{"formula": "AlI3 adsorbed on the Al-terminated NiAl(100) surface", "xc": "optB88-vdW//rev-vdW-DF2", "remark": "the same calculation in rev-vdW-DF2 missed its lab check on binding energies; some starts fell apart, so it may be short-lived", "ΔG of adsorption at 200 °C and a pressure of 10 Pa, harmonic adsorbate model [eV]": -1.89, "ΔG of adsorption at 300 °C and a pressure of 10 Pa, harmonic adsorbate model [eV]": -1.64, "ΔG of adsorption at 400 °C and a pressure of 10 Pa, harmonic adsorbate model [eV]": -1.39}
{"formula": "VN", "sg": "P-6m2", "case": "K migration by the vacancy mechanism, on V's site, paired with a vacancy of V", "xc": "DFT (r2SCAN)", "remark": "a structure wasn't relaxed in its final electronic state", "q_Bader(K) at the transition state [e]": 0.60, "magnetic moment of K at the transition state [Bohr magnetons]": 0.07, "saddle-point relaxation volume [Å³]": 12.1, "d_min(K-N) at the TS [Å]": 2.20, "d_min(K-V) at the TS [Å]": 2.66}
{"formula": "interstitial H near the interface of SiO2 on 4H-SiC(11-20)", "case": "6.8 Å into the 4H-SiC from interface 1, bonded to 1 C + 1 Si at charge +1, bonded to 4 Si at charge -1", "xc": "HISS", "remark": "one site in one model; its depth differs with its charge; the same calculation in HSE06 missed its lab check", "effective correlation energy U (negative for negative-U behavior), charge state 0 [eV]": -1.28}
{"formula": "bond cleavage in HCOOH* to yield CHOH* and O* on Ir(111) with an acetylacetonate adlayer of 1.9 ligands nm⁻²", "case": "1.61 nm² cell, acac: acetylacetonate", "xc": "harmonic transition-state theory on RPBE//rev-vdW-DF2", "remark": "any barrier to entering the layer is left out", "log10 of the reactive sticking probability at 300 °C, assuming no blocking by the layer": -15.1}
{"formula": "interstitial H at the (101) twin boundary in monoclinic HfO2", "case": "most stable site, charge +1, one solute atom per 0.82 nm²", "xc": "DFT (r2SCAN)", "remark": "no finite-size charge correction", "shortest H-O distance from the solute [Å]": 0.98, "net Bader charge of the H solute [e]": 0.58, "volume of the Voronoi polyhedron around the H solute [Å³]": 9.1}
{"formula": "bare (010) β-Ga2O3", "case": "Cl atom (in ClMoO2; bonded to Mo, and to Ga of the surface) of reacted MoO2Cl2 (split into ClMoO2 (on Ga and O) and Cl (on Ga)), adsorbed at an areal density of 0.73/nm²", "xc": "PBEsol ΔSCF on r²SCAN+rVV10 geometries", "remark": "not checked against measurements; the surface is metastable, as it has a lower form; other products may be lower", "Cl 2p3/2 BE shift (reference: Cl attached to Mo in MoO2Cl2 vapor) [eV]": -1.57}
{"formula": "Al3Hf", "sg": "I4/mmm", "case": "unsupported nanowire of diameter 0.63 nm with its axis along [001], made, D022, Al12Hf4 per repeat unit, i.e. 16 atoms", "xc": "PBEsol on rescaled r²SCAN geometries", "remark": "this method missed its lab check on elements' work functions; partly reconstructed from the ideal cut", "work function Φ [eV]": 4.10}
{"formula": "YAG (Y3Al5O12)", "case": "Pd in an interstitial position", "xc": "r²SCAN with HSE06 band edges", "remark": "a lower state may be missing", "zero-phonon line for hole capture in charge state 0 [eV]": 3.37, "reorganization energy for hole capture by the q = 0 defect [eV]": 1.25, "avg. phonon energy (h⁺ capture at q = 0) [meV]": 61, "classical barrier for nonradiative hole capture in charge state 0 [eV]": 0.89, "luminescence band width at 300 K for capture of a hole by the defect with charge 0 [eV]": 0.72}
{"formula": "parallel bilayer of GaSe-type AlSe on GaSe sliding from AbbA BccB to AbbA CaaC stacking", "case": "site letters run upward, cations lowercase and anions uppercase, layers constrained to equal in-plane lattice constants", "xc": "optB86b-vdW", "remark": "not checked against measurements; sensitive to the choice of valence shells", "interlayer binding energy (in AbbA CaaC stacking) [meV/Å²]": 18.75, "sliding barrier (out of AbbA CaaC stacking) [meV per unit cell]": 14.16, "sliding barrier per area (out of AbbA CaaC stacking) [meV/Å²]": 1.156, "sliding barrier (out of AbbA BccB stacking) [meV per unit cell]": 13.67, "peak interlayer shear stress (out of AbbA CaaC stacking) [MPa]": 267}
{"formula": "amorphous SiO2 with 4.1 OH/nm²", "case": "band of the Si-O stretch of O bonded to Hf and Si (mixed with the bend of OH bonded to Hf and Si; the higher in wavenumber of 2 such; one mode per cell) at the reacting site after the step O-H* + O-Hf(OH)3* → (O)2Hf(OH)2* + H2O (earlier: HfCl4 binds at O-H and loses Cl as HCl, then H2O replaces the grafted group's Cl with OH, releasing HCl (three times)), supercell cross-section 1.5 nm²", "xc": "r²SCAN+rVV10", "remark": "one small patch, and a learned potential made the glass; the product may have lower forms", "average bond length for the stretching mode [Å]": 1.603, "longitudinal interatomic force constant (Cartesian IFC) of the bond [eV/Å²]": 27.7, "relative contribution of the named vibration to the band [%]": 40}
{"formula": "intermediate in aqueous ClO⁻ oxidation of the Si-Ge bond in the SiH(GeH3)2-GeH3 SiGe cluster model", "case": "3 further explicit waters, etchant at 1 mol/L, multistep oxidation; at this point: adduct", "xc": "ωB97M-V/SMD//B3LYP-D4", "WBI of the Si–Ge bond to the leaving group": 0.92, "IAO partial charge of the central Si [e]": 0.40, "partial charge on the leaving germanium from intrinsic atomic orbital analysis [e]": 0.19, "new-bond Si–O Wiberg index": 0.31}
{"formula": "fluorinated rutile SnO2(110), with 9.3 F per nm²", "case": "reaction Sn(OCH3)3* + F* + CH3OH(g) → Sn(OCH3)4* + HF(g) at a top Sn atom (originally bonded to 5 O and 1 F), 1.29 nm² cell", "xc": "r²SCAN+rVV10", "remark": "not checked against measurements; a state may be metastable; sensitive to the slab's thickness", "reaction energy of the ligand's uptake [eV]": 0.22}